When the FrRb2Br3 (10-10) surface [P-3m1] (slab thickness = 8.6 Å) is calculated with r2SCAN, the ionization potential is 5.10 eV.

When a neutral vacant Co site (VCo) in FeCo2S4 [I4_1/amd] (28 atoms per supercell) is calculated with LDA, the mean density of states in a window of roughly ±0.4 eV centred on EF is 0.689 states/eV per atom.

We ran PBEsol on the La2Sc2BiSb (100) surface [I4mm] (slab thickness = 9.0 Å) and found that its work function Φ is 3.30 eV.

We ran PET-MAD-S 1.6 (machine-learned potential) on the MgNbRuAl (110) surface [F-43m] (slab thickness = 8.8 Å) and found that its E_surf is 1.64 J/m^2.

When a neutral vacant S site (VS) in CaMnOS [Cmc2_1] (32-atom supercell, elemental reference states) is calculated with r2SCAN (remark: not the ground state), the formation enthalpy is 4.46 eV.

When a neutral vacant Ge site (VGe) in WMoGeSi3 [P4/mmm] (48 atoms per supercell) is calculated with r2SCAN, the mean density of states in a window of roughly ±0.4 eV centred on EF is 0.262 states/eV per atom.

When Pb substituting for Sn in chalcopyrite ZnSnAs2 [I-42d] (1 in 8) is calculated with PET-MAD-S 1.6 (machine-learned potential), the ΔE_sub is 0.57 eV.

We ran PBEsol on the CsZnInCl6 (11-20) surface [P312] (slab thickness = 6.5 Å) and found that its electron affinity χ is 3.95 eV.